formula; symmetry; case; functional; calculated E_gap [eV]
Zn2Rh4TiGe; P4/mmm; under biaxial strain of +1% in the (001) plane; HSE06; 0.00